Calculated properties

At the r²SCAN+rVV10 level, TlMgMnTe$_{3}$ (P2$_{1}$/m, #11) shows a field gradient Vzz (Mn) of 2.00 ×10²¹ V/m², a field gradient's asymmetry (Mn) of 0.58, a quadrupole coupling size (Mn) of 16.0 MHz and a highest NQR line (Mn) of 4.53 MHz.

At the r2SCAN meta-GGA level, ScMgZrAg (P4mm, #99) shows a bulk modulus of 70 GPa.